We ran r²SCAN on a Ga atom (neighbours O at 1.88, 1.89, 1.89, 1.93 and 2.06 Å; nearest metal Ga at 2.97 Å; 4.84 Å from the defect) at an O vacancy (charge +1; the missing O was bonded to 3 Ga; nearest metals Ga at 1.8 Å, Ga at 2.2 Å, Ga at 2.4 Å, Ga at 3.4 Å and Ga at 3.5 Å) in amorphous In-Ga oxide (In:Ga = 1:5) (remark: a learned potential made the glass; this form is never the stable one in HSE06) and found that its integrated s spin density within the atom's PAW sphere is 0.001 electrons, its p component of the local spin magnetization in the PAW sphere is 0.001 electrons and its d spin density integrated over the atom's PAW sphere is 0.001 electrons.
When S on N's site at the prismatic stacking fault on (11-20) in AlN [P63mc] (with a shift of 1/2[1-101], charge +1) is calculated with r²SCAN, the Bader charge of S at the site nearest the fault plane is -1.73 e, the dNN(S), site closest to fault plane is 2.177 angstrom, the QTAIM charge of S at a site remote from the fault is -1.74 e and the shortest interatomic distance to S at a site far from the fault is 2.209 angstrom.